Relaxed structures from a DFT study of an As vacancy near the interface of Al2O3 on As-terminated GaAs(001)

They can include metastable forms and reference structures, such as a clean host or a free molecule. Learned potentials proposed many of the starting structures, and made any amorphous part.

A periodic cell (Al56As55Ga48H4O78, net moment 1 μB), relaxed in r2SCAN:
241
Lattice="11.3358 0 0 0 11.3358 0 -0.0883 -0.3394 31.3893" pbc="T T T"
As 9.577 3.451 0.184
As 3.63 3.547 0.277
As 1.149 6.566 0.304
As 7.525 7.318 0.33
As 0.862 0.413 0.394
H 0.081 5.51 0.536
As 10.312 10.035 0.557
As 4.849 10.159 0.734
As 6.557 0.598 0.926
Ga 8.553 5.317 1.463
Ga 11.176 2.516 1.7
Ga 2.714 5.287 1.719
Ga 5.374 2.693 1.759
Ga 0.038 8.086 1.835
Ga 5.888 8.19 1.892
Ga 2.755 11.026 1.893
Ga 8.571 10.949 2.089
As 7.062 3.975 3.038
As 4.242 6.746 3.081
As 1.333 3.865 3.191
As 9.845 6.7 3.153
As 4.128 1.172 3.292
As 9.933 1.15 3.336
As 1.443 9.498 3.271
As 7.142 9.547 3.466
Ga 5.651 5.331 4.529
Ga 8.41 2.578 4.603
Ga 11.274 5.307 4.586
Ga 2.867 8.079 4.638
Ga 2.725 2.541 4.706
Ga 8.547 8.058 4.739
Ga 0.008 10.968 4.665
Ga 5.607 11.047 4.677
As 4.239 3.942 6.026
As 9.859 3.932 6.05
As 1.397 6.692 6.029
As 1.384 1.054 6.101
As 7.054 1.121 6.051
As 7.039 6.686 6.067
As 9.943 9.547 6.085
As 4.22 9.566 6.053
Ga 8.486 10.995 7.444
Ga 5.634 2.519 7.468
Ga 11.276 2.483 7.456
Ga 2.817 5.312 7.465
Ga 8.465 5.312 7.5
Ga 0.021 8.13 7.478
Ga 5.653 8.159 7.455
Ga 2.815 10.971 7.499
As 4.244 1.07 8.887
As 9.891 1.064 8.886
As 1.388 3.879 8.865
As 7.058 3.899 8.911
As 4.234 6.743 8.866
As 9.907 6.737 8.886
As 1.408 9.545 8.912
As 7.076 9.573 8.867
Ga 2.803 2.468 10.293
Ga 8.49 2.482 10.308
Ga -0.015 5.302 10.287
Ga 5.652 5.351 10.294
Ga 2.825 8.118 10.31
Ga 8.485 8.156 10.298
Ga 5.677 10.994 10.302
Ga 11.302 10.964 10.302
As 1.396 1.041 11.71
As 7.105 1.067 11.731
As 4.219 3.935 11.679
As 9.88 3.935 11.72
As 1.419 6.679 11.72
As 7.071 6.74 11.732
As 4.263 9.534 11.691
As 9.886 9.555 11.728
Ga 5.698 2.58 13.045
Ga 11.29 2.485 13.079
Ga 11.289 8.071 13.089
Ga 2.832 10.917 13.088
Ga 2.842 5.292 13.184
Ga 8.497 5.372 13.198
Ga 5.686 8.171 13.161
Ga 8.502 10.978 13.191
As 4.336 1.081 14.375
As 9.963 1.085 14.537
As 1.432 9.42 14.46
As 1.381 3.862 14.57
As 7.061 3.917 14.596
As 4.276 6.728 14.624
As 9.929 6.748 14.614
As 7.08 9.539 14.598
Ga 2.581 2.068 15.654
Ga 0.089 10.887 15.868
Ga 5.679 11.067 15.909
Ga 11.236 5.207 16.036
Ga 8.498 2.412 16.057
As 5.472 5.121 16.095
Ga 2.691 8.026 16.077
Ga 8.514 8.151 16.126
As 3.731 10.115 17.144
As 9.551 10.137 17.117
Ga 6.967 6.705 17.313
As 1.888 0.519 17.359
As 7.016 1.027 17.517
As 10 3.667 17.457
As 1.388 6.472 17.539
H 5.914 2.104 17.661
H 0.341 7.54 17.785
Al 8.592 5.246 18.647
Al 10.029 9.859 19.393
Al 4.253 10.261 19.506
O 9.712 6.129 19.67
Al 6.397 7.344 19.686
O 10.882 8.355 19.974
O 5.315 0.305 20.083
O 5.086 8.758 20.055
O 8.408 10.154 20.113
O 2.713 1.986 20.234
O 8.165 4.353 20.198
O 2.276 7.592 20.214
O 2.576 10.367 20.156
Al 7.256 0.129 20.308
O 5.446 3.261 20.402
Al 1.196 9.103 20.376
O 0.069 10.671 20.375
Al 1.478 0.576 20.454
Al 1.531 5.941 20.49
O 5.099 6.254 20.458
O 8.224 1.617 20.569
Al 4.426 1.796 20.568
O 0.25 1.959 20.604
O 0.328 4.623 20.562
O 2.827 4.676 20.657
Al 3.959 7.581 20.723
Al 7.209 3.08 20.824
O 7.73 7.751 20.781
Al 1.518 3.291 20.889
Al 9.884 4.765 20.908
Al 9.574 7.435 20.9
Al 4.546 4.706 21.123
Al 9.968 1.667 21.283
Al 7.845 9.227 21.858
O 9.694 3.275 22.07
O 9.717 6.069 22.14
O 7.183 10.916 22.117
O 9.578 8.895 22.153
O 1.058 9.077 22.153
O 1.791 0.615 22.285
O 4.393 1.709 22.337
O 1.353 6.358 22.332
Al 10.907 10.101 22.372
O 10.12 0.381 22.467
O 3.771 7.715 22.456
O 6.987 2.944 22.601
O 1.499 3.453 22.823
O 4.784 4.53 22.843
Al 3.42 0.395 23.032
Al 2.053 7.884 22.958
O 4.157 10.251 22.954
O 6.672 8.522 23.176
Al 4.931 8.806 23.275
Al 5.428 2.625 23.447
Al 8.559 3.083 23.417
Al 1.37 1.822 23.531
Al 1.313 5.097 23.561
Al 7.487 0.23 23.747
Al 9.517 5.968 23.851
O 8.625 1.552 24.203
O 11.164 10.3 24.174
O 5.99 0.953 24.359
O 8.503 4.536 24.372
Al 10.03 0.398 24.488
O 2.751 1.164 24.493
O -0.029 1.757 24.526
O 11.114 5.43 24.534
O 2.713 5.629 24.542
O 8.739 7.401 24.463
Al 4.573 5.076 24.579
O 2.035 8.455 24.632
O 8.627 10.422 24.559
Al 6.724 7.675 24.831
O 4.913 8.244 24.949
O 4.96 3.347 24.953
O 6.281 5.941 25.026
Al 9.104 8.901 25.34
Al 0.762 9.493 25.365
Al 7.515 4.92 25.848
Al 3.454 9.01 25.789
O 4.234 10.602 25.946
Al 5.589 0.381 25.995
Al 2.838 0.548 26.175
Al -0.029 1.992 26.285
Al 10.829 5.099 26.318
Al 2.667 6.052 26.335
O 7.564 8.522 26.276
O 10.714 8.758 26.29
O 1.901 10.332 26.35
O 10.296 0.536 26.482
O 4.091 5.058 26.453
O 9.039 5.636 26.633
Al 4.719 3.418 26.727
O 10.624 3.475 26.74
O 4.434 1.531 26.828
O 1.661 1.839 26.825
O 6.969 0.076 26.923
O 6.552 3.876 26.973
O 1.065 5.648 26.957
O 3.12 7.691 26.951
Al 7.714 8.396 28.002
Al 11.107 8.725 28.102
Al 10.3 0.377 28.257
O 3.79 3.185 28.409
Al 8.865 5.628 28.413
O 7.446 6.725 28.509
Al 6.919 0.157 28.638
Al 1.617 2.349 28.563
O 9.403 8.636 28.623
Al 4.419 1.426 28.736
Al 6.803 3.583 28.743
O 1.01 7.638 28.688
Al 2.937 7.716 28.748
O 0.181 10.395 28.652
O 11.118 1.851 28.775
O 8.482 3.997 28.916
O 10.527 5.472 28.891
Al 1.011 5.747 28.894
O 5.115 -0.22 28.992
O 6.224 1.94 28.988
O 8.78 0.043 29.104
O 2.625 0.924 29.074
O 2.88 5.91 29.064
O 1.066 3.903 29.193
O 7.094 9.543 29.224
Al 10.526 3.584 29.348
O 4.835 7.797 29.279
O 5.653 4.877 29.407
O 2.928 9.442 29.366
Al 3.887 4.508 29.624
Al 1.738 10.762 29.56
Al 6.107 6.579 29.743
Al 4.749 9.556 29.725
Al 8.791 9.763 29.949
H 6.852 0.419 30.86

A periodic cell (Al56As55Ga48H4O78, charge -2, net moment 1 μB), relaxed in r2SCAN:
241
Lattice="11.3358 0 0 0 11.3358 0 -0.0883 -0.3394 31.3893" pbc="T T T"
As 9.64 3.465 0.077
As 3.657 3.553 0.268
As 1.172 6.557 0.294
As 7.533 7.281 0.317
As 0.879 0.378 0.389
H 0.101 5.494 0.492
As 10.322 10 0.548
As 4.866 10.123 0.736
As 6.571 0.568 0.933
Ga 8.584 5.265 1.419
Ga 11.178 2.5 1.645
Ga 2.721 5.266 1.724
Ga 5.389 2.669 1.758
Ga 0.054 8.05 1.839
Ga 5.909 8.151 1.893
Ga 2.772 10.991 1.893
Ga 8.589 10.917 2.093
As 7.095 3.939 3.027
As 4.263 6.711 3.091
As 9.86 6.653 3.143
As 1.342 3.823 3.182
As 4.146 1.138 3.292
As 9.961 1.129 3.318
As 1.464 9.461 3.274
As 7.166 9.506 3.47
Ga 5.681 5.288 4.534
Ga 8.436 2.539 4.61
Ga 11.294 5.267 4.592
Ga 2.743 2.507 4.71
Ga 2.889 8.044 4.654
Ga 8.576 8.011 4.745
Ga 0.031 10.941 4.667
Ga 5.63 11.007 4.689
As 4.271 3.895 6.03
As 1.423 6.647 6.039
As 1.416 1.011 6.11
As 7.084 1.076 6.06
As 9.886 3.888 6.065
As 7.075 6.632 6.075
As 4.249 9.523 6.071
As 9.977 9.503 6.087
Ga 11.309 2.436 7.479
Ga 5.664 2.47 7.493
Ga 2.852 5.266 7.482
Ga 8.492 5.257 7.538
Ga 0.053 8.088 7.503
Ga 5.691 8.103 7.472
Ga 2.844 10.928 7.532
Ga 8.519 10.944 7.464
As 4.282 1.021 8.917
As 9.93 1.005 8.901
As 1.432 3.828 8.878
As 7.091 3.83 8.949
As 4.282 6.683 8.881
As 9.938 6.692 8.91
As 1.446 9.491 8.943
As 7.113 9.515 8.88
Ga 2.842 2.423 10.341
Ga 0.027 5.249 10.307
Ga 5.679 5.28 10.344
Ga 2.894 8.069 10.343
Ga 8.516 8.108 10.349
Ga 0.001 10.914 10.349
Ga 5.718 10.928 10.336
Ga 8.532 2.4 10.361
As 1.438 0.986 11.743
As 4.254 3.873 11.745
As 9.938 3.867 11.729
As 1.48 6.623 11.717
As 4.314 9.486 11.738
As 7.169 0.944 11.781
As 7.101 6.679 11.767
As 9.919 9.507 11.779
Ga 0.014 2.439 13.134
Ga 5.74 2.444 13.076
Ga 0.025 8.014 13.095
Ga 8.565 5.307 13.21
Ga 5.726 8.11 13.23
Ga 2.885 10.885 13.154
Ga 2.822 5.229 13.258
Ga 8.535 10.857 13.353
As 4.36 1.013 14.446
As 1.448 9.4 14.488
As 10.01 1.062 14.602
As 1.435 3.738 14.641
As 7.167 3.787 14.568
As 10.031 6.673 14.591
As 4.256 6.721 14.672
As 7.15 9.333 14.781
Ga 5.37 4.862 15.785
Ga 0.187 10.923 15.917
Ga 2.967 2.311 15.991
Ga 5.715 10.967 15.95
Ga 8.571 2.405 16.142
Ga 11.287 5.1 16.073
Ga 2.688 8.026 16.136
Ga 8.738 7.932 16.356
As 9.655 10.09 17.118
As 3.744 10.085 17.226
As 1.934 0.526 17.379
As 7.077 0.948 17.515
As 4.201 3.777 17.506
As 9.778 3.905 17.591
As 1.353 6.485 17.581
H 5.967 2.061 17.659
H 0.271 7.547 17.714
Al 8.55 6.042 18.071
Al 10.028 9.882 19.419
O 9.564 6.236 19.619
Al 4.222 10.327 19.605
O 5.285 0.413 20.044
Al 7.018 6.287 20.036
O 10.945 8.38 19.986
O 8.375 10.174 20.092
Al 7.223 0.192 20.234
O 2.374 7.66 20.247
O 2.528 10.495 20.198
O 2.65 2.071 20.267
Al 1.416 0.663 20.401
O 5.015 9.028 20.417
Al 1.249 9.156 20.395
O 0.017 10.725 20.415
O 8.161 1.738 20.509
O 0.185 2.036 20.535
O 5.396 3.28 20.484
O 0.267 4.731 20.517
Al 1.519 6.036 20.46
O 5.209 6.198 20.524
Al 4.365 1.843 20.563
O 2.773 4.743 20.678
Al 4.129 7.603 20.714
O 7.807 4.751 20.762
Al 9.765 4.871 20.799
Al 7.136 3.174 20.923
Al 1.437 3.382 20.852
Al 9.632 7.509 20.946
O 7.791 7.664 20.914
Al 4.477 4.711 21.149
Al 9.915 1.745 21.225
Al 7.803 9.254 21.77
O 9.615 3.339 22.002
O 9.842 6.129 22.12
O 9.579 9.012 22.129
O 7.168 10.978 22.072
O 1.07 9.146 22.165
O 1.665 0.679 22.281
O 4.331 1.638 22.341
O 1.337 6.426 22.327
Al 10.919 10.221 22.329
O 10.084 0.5 22.463
O 3.812 7.646 22.471
O 6.929 2.84 22.671
O 1.422 3.506 22.797
O 4.723 4.479 22.857
Al 2.094 7.935 22.911
Al 3.278 0.382 23.009
O 6.666 8.619 23.176
Al 4.913 8.843 23.199
O 3.899 10.188 23.187
Al 8.525 3.102 23.389
Al 1.3 1.894 23.532
Al 5.361 2.547 23.466
Al 1.28 5.149 23.527
Al 7.485 0.267 23.705
Al 9.521 5.982 23.805
O 11.177 10.412 24.146
O 8.601 1.602 24.242
O 8.485 4.563 24.335
O 5.966 0.905 24.375
O 8.729 7.411 24.421
Al 10.012 0.469 24.49
O 2.686 1.203 24.485
O 2.693 5.611 24.529
O 11.263 1.88 24.583
Al 4.539 5.056 24.555
O 11.089 5.411 24.551
O 2.003 8.43 24.622
O 8.631 10.475 24.551
Al 6.686 7.708 24.785
O 4.914 8.275 24.911
O 4.925 3.327 24.957
O 6.251 5.959 24.993
Al 9.083 8.925 25.274
Al 0.751 9.521 25.296
Al 3.454 9.025 25.714
Al 7.49 4.947 25.801
Al 5.587 0.358 26.012
O 4.212 10.607 26.031
Al 2.819 0.559 26.153
O 7.557 8.539 26.237
O 10.701 8.786 26.231
Al -0.033 2.033 26.349
Al 10.812 5.126 26.333
Al 2.662 6.079 26.289
O 1.858 10.364 26.307
O 10.283 0.583 26.503
O 4.071 5.062 26.45
O 9.015 5.64 26.604
Al 4.701 3.423 26.715
O 4.447 1.543 26.839
O 1.677 1.878 26.828
O 10.635 3.517 26.948
O 6.539 3.895 26.945
O 1.067 5.673 26.932
O 3.131 7.711 26.914
O 6.967 0.068 26.95
Al 7.716 8.431 27.959
Al 11.117 8.737 28.036
Al 10.323 0.374 28.263
O 3.755 3.186 28.418
Al 8.854 5.669 28.383
O 7.443 6.764 28.486
Al 1.693 2.38 28.563
O 9.414 8.648 28.58
O 0.191 10.388 28.638
Al 6.936 0.17 28.659
Al 4.434 1.427 28.73
Al 6.804 3.606 28.707
O 1.02 7.662 28.652
Al 2.948 7.736 28.704
O 11.184 1.822 28.771
O 10.53 5.531 28.82
O 8.477 4.035 28.877
Al 1.02 5.777 28.858
O 5.139 -0.202 29.035
O 6.233 1.965 28.984
O 8.804 0.052 29.118
O 2.647 0.921 29.076
Al 10.547 3.593 29.111
O 1.078 3.935 29.137
O 2.886 5.937 29.059
O 7.118 9.55 29.22
O 4.846 7.813 29.257
O 5.649 4.895 29.374
O 2.94 9.452 29.351
Al 1.744 10.766 29.54
Al 3.886 4.531 29.611
Al 6.112 6.596 29.716
Al 4.751 9.562 29.721
Al 8.817 9.755 29.926
H 6.881 0.386 30.87

A periodic cell (Al56As55Ga48H4O78, charge +2, net moment 1 μB), relaxed in r2SCAN:
241
Lattice="11.3358 0 0 0 11.3358 0 -0.0883 -0.3394 31.3893" pbc="T T T"
As 10.135 3.996 0.198
As 3.601 3.534 0.278
As 1.224 6.623 0.283
As 7.513 7.333 0.332
As 0.862 0.4 0.388
H 11.243 5.144 0.363
As 10.316 10.021 0.565
As 4.837 10.149 0.738
As 6.542 0.576 0.928
Ga 8.498 5.405 1.558
Ga 11.287 2.474 1.729
Ga 5.346 2.67 1.747
Ga 2.718 5.296 1.711
Ga 0.056 8.071 1.821
Ga 5.877 8.196 1.904
Ga 2.757 11.02 1.899
Ga 8.563 10.927 2.086
As 7.055 3.952 3.013
As 4.242 6.748 3.08
As 1.368 3.874 3.214
As 9.869 6.718 3.179
As 4.129 1.164 3.299
As 9.917 1.17 3.294
As 1.446 9.491 3.265
As 7.144 9.543 3.473
Ga 5.663 5.342 4.519
Ga 8.42 2.59 4.601
Ga 11.286 5.302 4.601
Ga 2.874 8.084 4.64
Ga 0.019 10.987 4.637
Ga 2.757 2.549 4.724
Ga 5.616 11.05 4.679
Ga 8.563 8.079 4.755
As 7.067 1.128 6.04
As 9.865 3.934 6.048
As 4.269 3.951 6.025
As 1.409 6.697 6.025
As 4.228 9.57 6.047
As 1.392 1.062 6.086
As 7.054 6.689 6.056
As 9.964 9.571 6.075
Ga 11.288 2.487 7.448
Ga 5.663 8.161 7.443
Ga 8.501 11.006 7.433
Ga 5.654 2.524 7.468
Ga 2.833 5.319 7.456
Ga 8.475 5.318 7.497
Ga 0.035 8.141 7.471
Ga 2.822 10.977 7.487
As 1.402 3.886 8.849
As 7.09 9.579 8.844
As 4.254 1.075 8.874
As 9.904 1.07 8.872
As 7.073 3.906 8.908
As 9.921 6.741 8.876
As 4.245 6.75 8.854
As 1.423 9.553 8.904
Ga 2.815 2.479 10.276
Ga 8.508 2.485 10.291
Ga 0 5.302 10.276
Ga 5.659 5.357 10.278
Ga 2.84 8.126 10.298
Ga 8.493 8.162 10.274
Ga -0.019 10.976 10.283
Ga 5.694 10.997 10.278
As 1.411 1.049 11.693
As 7.116 1.076 11.711
As 4.229 3.943 11.663
As 9.902 3.916 11.714
As 1.431 6.688 11.705
As 7.086 6.745 11.71
As 4.293 9.535 11.675
As 9.895 9.566 11.698
Ga 5.712 2.59 13.022
Ga 2.864 10.935 13.046
Ga -0.013 2.482 13.086
Ga 11.294 8.09 13.055
Ga 5.704 8.163 13.146
Ga 2.854 5.303 13.163
Ga 8.504 5.36 13.154
Ga 8.514 10.982 13.152
As 4.346 1.099 14.351
As 1.463 9.438 14.402
As 9.94 1.088 14.54
As 1.392 3.888 14.564
As 7.064 3.932 14.573
As 4.288 6.734 14.608
As 9.935 6.74 14.558
As 7.077 9.584 14.576
Ga 2.604 2.101 15.632
Ga 0.178 10.968 15.78
Ga 5.663 11.094 15.9
Ga 8.501 2.46 16.041
Ga 11.246 5.243 16.025
Ga 2.698 8.047 16.042
Ga 8.41 8.052 16.007
As 5.458 5.108 16.078
As 9.93 9.7 17.063
As 3.733 10.129 17.139
As 1.908 0.551 17.345
Ga 6.934 6.676 17.338
As 10.013 3.696 17.442
As 7.074 1 17.48
As 1.415 6.504 17.504
H 6.036 2.099 17.708
H 0.371 7.576 17.777
Al 8.598 5.245 18.661
Al 10.042 9.867 19.441
Al 4.255 10.261 19.51
O 9.704 6.135 19.693
Al 6.389 7.354 19.706
O 10.881 8.358 19.996
O 8.421 10.178 20.04
O 5.334 0.302 20.077
O 5.074 8.751 20.059
O 2.714 1.981 20.246
O 8.166 4.346 20.203
O 2.259 7.576 20.243
O 2.576 10.37 20.165
Al 7.264 0.116 20.328
O 5.444 3.252 20.399
Al 1.2 9.103 20.398
O 0.075 10.681 20.367
Al 1.477 0.583 20.476
O 5.1 6.252 20.471
O 8.225 1.61 20.564
Al 4.429 1.786 20.577
O 0.248 1.964 20.6
O 0.324 4.627 20.582
Al 1.525 5.938 20.573
O 2.822 4.678 20.691
Al 3.951 7.572 20.737
Al 7.208 3.072 20.822
O 7.727 7.769 20.796
Al 1.514 3.289 20.909
Al 9.879 4.768 20.93
Al 9.574 7.437 20.924
Al 4.549 4.698 21.129
Al 9.971 1.67 21.287
Al 7.831 9.194 21.923
O 9.691 3.272 22.076
O 7.209 10.893 22.12
O 9.717 6.071 22.167
O 9.576 8.914 22.163
O 1.053 9.084 22.175
O 1.765 0.621 22.306
O 4.388 1.689 22.342
O 1.326 6.359 22.387
Al 10.911 10.114 22.416
O 10.137 0.4 22.487
O 3.76 7.706 22.471
O 6.985 2.91 22.595
O 1.482 3.447 22.846
O 4.793 4.504 22.844
Al 3.399 0.388 23.04
Al 2.045 7.887 22.987
O 4.14 10.244 22.959
O 6.657 8.512 23.203
Al 4.912 8.801 23.296
Al 5.426 2.606 23.445
Al 8.551 3.064 23.414
Al 1.345 1.822 23.57
Al 1.297 5.082 23.607
Al 7.499 0.219 23.756
Al 9.509 5.944 23.88
O 8.624 1.547 24.225
O 11.185 10.334 24.206
O 5.997 0.931 24.362
O 8.477 4.514 24.365
Al 10.033 0.413 24.538
O 2.74 1.153 24.507
O 2.726 5.619 24.545
O 8.733 7.389 24.472
O -0.042 1.81 24.603
Al 4.568 5.053 24.573
O 11.09 5.376 24.595
O 8.638 10.412 24.57
O 2.031 8.453 24.66
Al 6.704 7.663 24.853
O 4.962 3.326 24.953
O 6.257 5.928 25.023
O 4.903 8.24 24.969
Al 9.095 8.885 25.355
Al 0.764 9.495 25.393
Al 7.478 4.892 25.828
Al 3.453 9.008 25.816
Al 5.604 0.366 26.001
O 4.238 10.599 25.958
Al 2.848 0.538 26.184
Al 2.693 6.05 26.33
O 7.554 8.508 26.289
O 10.711 8.743 26.3
Al -0.02 1.984 26.377
Al 10.811 5.126 26.404
O 1.906 10.327 26.382
O 10.289 0.528 26.505
O 4.094 5.031 26.465
O 8.983 5.599 26.615
Al 4.712 3.393 26.722
O 4.456 1.521 26.843
O 1.694 1.853 26.831
O 6.985 0.063 26.933
O 10.623 3.48 26.947
O 1.099 5.636 26.937
O 6.545 3.847 26.974
O 3.137 7.679 26.971
Al 7.705 8.382 28.012
Al 11.106 8.685 28.112
Al 10.315 0.321 28.274
O 3.742 3.148 28.431
Al 8.829 5.624 28.395
O 7.427 6.712 28.521
Al 6.933 0.126 28.647
Al 1.743 2.365 28.565
O 9.399 8.606 28.634
Al 4.442 1.391 28.745
O 11.165 1.789 28.741
Al 6.814 3.559 28.732
O 10.536 5.502 28.704
O 1.023 7.615 28.695
O 0.186 10.349 28.666
Al 2.949 7.698 28.767
Al 10.549 3.551 28.943
O 8.51 3.965 28.906
Al 1.034 5.738 28.865
O 5.134 -0.246 28.996
O 6.236 1.924 29.008
O 8.793 0.026 29.135
O 2.656 0.887 29.078
O 1.061 3.9 29.108
O 2.892 5.89 29.082
O 7.102 9.528 29.238
O 4.839 7.778 29.295
O 5.662 4.843 29.411
O 2.937 9.425 29.375
Al 3.894 4.487 29.635
Al 1.747 10.741 29.55
Al 4.753 9.537 29.732
Al 6.094 6.555 29.754
Al 8.795 9.732 29.965
H 6.835 0.39 30.858

A periodic cell (Al56As55Ga48H4O78, charge -1, net moment 2 μB), relaxed in r2SCAN:
241
Lattice="11.3358 0 0 0 11.3358 0 -0.0883 -0.3394 31.3893" pbc="T T T"
As 9.639 3.45 0.063
As 3.661 3.541 0.256
As 1.169 6.543 0.291
As 7.53 7.265 0.318
As 0.883 0.372 0.388
H 0.098 5.481 0.486
As 10.331 9.991 0.553
As 4.864 10.115 0.738
As 6.57 0.558 0.935
Ga 8.58 5.249 1.412
Ga 11.172 2.489 1.639
Ga 2.718 5.25 1.717
Ga 5.386 2.657 1.757
Ga 0.052 8.036 1.839
Ga 5.905 8.137 1.891
Ga 2.769 10.981 1.895
Ga 8.588 10.904 2.093
As 7.089 3.928 3.027
As 9.851 6.64 3.141
As 4.254 6.7 3.088
As 1.336 3.812 3.178
As 4.14 1.129 3.294
As 9.954 1.121 3.317
As 1.457 9.452 3.275
As 7.158 9.495 3.469
Ga 5.671 5.277 4.529
Ga 8.426 2.527 4.607
Ga 11.285 5.255 4.587
Ga 2.732 2.496 4.708
Ga 2.88 8.031 4.651
Ga 8.565 7.998 4.743
Ga 0.021 10.93 4.664
Ga 5.62 10.995 4.686
As 4.258 3.887 6.031
As 1.41 6.637 6.038
As 1.402 1.002 6.111
As 7.072 1.066 6.061
As 9.874 3.877 6.064
As 7.059 6.622 6.077
As 4.236 9.512 6.071
As 9.963 9.494 6.086
Ga 11.292 2.425 7.477
Ga 5.648 2.458 7.488
Ga 8.476 5.246 7.532
Ga 2.835 5.256 7.479
Ga 0.037 8.077 7.497
Ga 5.671 8.091 7.471
Ga 2.828 10.917 7.528
Ga 8.504 10.933 7.46
As 4.263 1.012 8.917
As 9.911 0.996 8.905
As 1.413 3.82 8.88
As 4.256 6.676 8.888
As 9.917 6.683 8.909
As 1.425 9.483 8.944
As 7.094 9.505 8.88
As 7.072 3.819 8.95
Ga 2.82 2.413 10.336
Ga 0.002 5.239 10.3
Ga 5.656 5.269 10.336
Ga 2.861 8.061 10.347
Ga 8.496 8.098 10.341
Ga -0.02 10.904 10.346
Ga 5.696 10.915 10.328
Ga 8.509 2.39 10.358
As 1.414 0.978 11.744
As 4.23 3.865 11.746
As 9.916 3.858 11.732
As 1.434 6.619 11.729
As 4.288 9.48 11.738
As 7.143 0.931 11.78
As 7.079 6.669 11.763
As 9.892 9.498 11.783
Ga -0.012 2.426 13.132
Ga 5.712 2.429 13.066
Ga -0.016 8.015 13.115
Ga 2.86 10.88 13.149
Ga 2.791 5.225 13.243
Ga 8.53 5.29 13.198
Ga 5.693 8.092 13.212
Ga 8.514 10.856 13.344
As 4.332 1.01 14.448
As 1.423 9.398 14.494
As 9.983 1.054 14.611
As 1.415 3.727 14.636
As 7.14 3.774 14.561
As 9.99 6.642 14.617
As 4.219 6.72 14.66
As 7.1 9.335 14.771
Ga 5.318 4.841 15.729
Ga 0.159 10.913 15.918
Ga 2.939 2.305 15.991
Ga 5.678 10.972 15.957
Ga 8.531 2.394 16.135
Ga -0.04 5.087 16.076
Ga 2.666 8.031 16.135
Ga 8.681 7.983 16.303
As 9.62 10.082 17.134
As 3.709 10.098 17.233
As 1.898 0.53 17.389
As 7.051 0.945 17.524
As 4.193 3.783 17.496
As 9.802 3.843 17.61
As 1.345 6.482 17.586
H 5.948 2.058 17.67
H 0.251 7.533 17.715
Al 8.74 6.031 18.018
Al 10.027 9.886 19.434
O 9.518 6.249 19.633
Al 4.226 10.368 19.599
O 10.952 8.376 19.99
O 5.285 0.451 20.063
Al 7.056 6.314 20.121
O 8.377 10.194 20.107
Al 7.215 0.208 20.246
O 2.384 7.684 20.22
O 2.538 10.522 20.209
O 2.651 2.091 20.283
Al 1.415 0.685 20.398
O 5.24 6.241 20.419
O 5.049 9.055 20.351
Al 1.263 9.176 20.394
O 0.025 10.731 20.404
O 8.143 1.757 20.52
O 0.179 2.059 20.534
O 5.385 3.317 20.509
O 0.264 4.759 20.514
Al 1.532 6.06 20.459
Al 4.362 1.878 20.597
O 2.777 4.767 20.649
O 7.786 4.758 20.713
Al 4.147 7.647 20.672
Al 9.777 4.869 20.813
Al 1.441 3.406 20.857
O 7.81 7.697 20.91
Al 7.115 3.183 20.956
Al 9.658 7.535 20.98
Al 4.482 4.779 21.138
Al 9.91 1.756 21.227
Al 7.819 9.284 21.784
O 9.589 3.356 21.995
O 9.828 6.133 22.123
O 9.597 9.03 22.133
O 7.179 10.995 22.09
O 1.083 9.159 22.16
O 1.652 0.698 22.28
O 1.349 6.443 22.32
Al 10.942 10.246 22.342
O 4.339 1.65 22.373
O 3.827 7.694 22.424
O 10.085 0.511 22.459
O 6.919 2.854 22.706
O 1.43 3.526 22.794
O 4.733 4.766 22.822
Al 2.116 7.95 22.906
Al 3.259 0.377 22.998
O 6.687 8.629 23.176
Al 4.932 8.851 23.203
O 3.951 10.218 23.161
Al 8.533 3.1 23.412
Al 1.309 1.914 23.546
Al 1.298 5.171 23.535
Al 5.435 2.366 23.556
Al 7.542 0.229 23.729
Al 9.535 5.983 23.821
O 11.217 10.443 24.147
O 8.616 1.594 24.253
O 8.501 4.565 24.343
O 6.015 0.845 24.416
O 8.747 7.418 24.417
Al 10.045 0.478 24.533
O 2.69 1.19 24.484
Al 4.561 5.095 24.53
O 2.687 5.643 24.543
O -0.062 1.904 24.599
O 11.101 5.422 24.553
O 2.032 8.463 24.61
O 8.678 10.46 24.568
Al 6.706 7.71 24.793
O 4.914 3.334 24.889
O 4.927 8.271 24.902
O 6.282 5.973 25.022
Al 9.106 8.909 25.301
Al 0.772 9.534 25.301
Al 3.469 9.007 25.724
Al 7.508 4.952 25.815
O 4.221 10.589 26.039
Al 5.609 0.309 26.058
Al 2.83 0.554 26.158
O 7.571 8.538 26.243
O 10.726 8.785 26.229
Al 10.826 5.133 26.342
Al 2.676 6.061 26.306
O 1.866 10.37 26.328
Al -0.012 2.042 26.377
O 4.092 5.05 26.428
O 10.303 0.582 26.499
O 9.032 5.653 26.608
Al 4.715 3.411 26.673
O 4.476 1.536 26.821
O 1.707 1.891 26.819
O 6.548 3.867 26.918
O 1.079 5.667 26.942
O 3.143 7.699 26.916
O 7.002 0.035 26.971
O 10.637 3.525 26.951
Al 7.725 8.431 27.969
Al 11.135 8.732 28.041
Al 10.34 0.368 28.264
O 3.757 3.174 28.401
Al 8.866 5.672 28.392
O 7.451 6.763 28.487
Al 1.734 2.39 28.558
O 9.429 8.644 28.576
O 0.202 10.383 28.639
Al 6.957 0.159 28.682
Al 4.451 1.423 28.729
O 11.209 1.821 28.738
Al 6.811 3.598 28.691
O 1.035 7.658 28.656
Al 2.961 7.731 28.707
O 10.541 5.528 28.826
O 8.479 4.036 28.862
Al 1.031 5.774 28.872
O 5.152 -0.211 29.024
O 6.245 1.957 28.979
O 2.902 5.93 29.05
O 8.826 0.05 29.127
O 2.666 0.913 29.063
Al 10.564 3.589 29.103
O 1.093 3.931 29.14
O 7.139 9.549 29.235
O 4.857 7.812 29.253
O 2.948 9.448 29.349
O 5.656 4.887 29.352
Al 1.756 10.764 29.539
Al 3.898 4.52 29.599
Al 6.116 6.587 29.713
Al 4.755 9.559 29.725
Al 8.841 9.751 29.93
H 6.877 0.383 30.871
